[r2SCAN] ordered SnSe₀.₅Te₀.₅, 2D sheet: calculated smallest direct gap = 1.167 eV